Calculated properties

Zr₂Ru₅B₂Sb [P4/mbm]
functional: DFT-r2SCAN
unscreened free-electron (Drude) plasma energy: 2.64 eV
minimum Drude plasma frequency over polarization directions: 1.71 eV
ħω of the lowest plasmon: 22.08 eV
solar-weighted absorptance of an optically thick sample: 50 %
visible transmittance T_vis at a film thickness of 10 nm: 17 %
hyperbolic spectral bandwidth Δ(ħω): 0.00 eV